## MgTaPt6 in P4/mmm
r2SCAN meta-GGA results
bulk modulus: 238 GPa

## tetragonal Nb2TiN in P4/nmm
r2SCAN meta-GGA results
bulk modulus: 199 GPa

## UHfZr2N4 in R3m
r2SCAN meta-GGA results
bulk modulus: 247 GPa

## orthorhombic CdMg2Te3 in Cmc21
r2SCAN meta-GGA results
bulk modulus: 38 GPa

## monoclinic NiDy2Si2 in C2/m
r²SCAN+rVV10 results
bulk modulus: 109 GPa

## orthorhombic CuSc3Si2 in Pnma
r2SCAN meta-GGA results
bulk modulus: 93 GPa

## rhombohedral ZrLaN2 in R-3m
r²SCAN+rVV10 results
bulk modulus: 193 GPa

## tetragonal Pd6HfLa in P4/mmm
r2SCAN meta-GGA results
bulk modulus: 147 GPa

## c-zirconium(IV) nitride in I-43d
r2SCAN meta-GGA results
bulk modulus: 194 GPa
measured: bulk modulus = 219 GPa (cubic (c-Zr3N4))

## triclinic CrAlGa14O24 in P1
r2SCAN meta-GGA results
bulk modulus: 184 GPa

## monoclinic ZnRhY2 in P21/m
r2SCAN meta-GGA results
bulk modulus: 78 GPa

## orthorhombic RhGdTe in Pnma
r²SCAN+rVV10 results
bulk modulus: 104 GPa